a-In–Ga–Zn–O with cation ratio In:Ga:Zn = 2:3:1, O atom (bonded to 1 Ga and 2 Zn; 2.69 Å from the defect) at interstitial H (charge +1; as a hydroxyl; nearest metals Ga at 2.3 Å, Zn at 2.5 Å, In at 2.6 Å, Ga at 3.0 Å and In at 3.2 Å) by HSE06 on r2SCAN geometries (remark: such values missed their lab check; a learned potential made the glass) => quadrupole coupling C_Q of ¹⁷O 4.19 MHz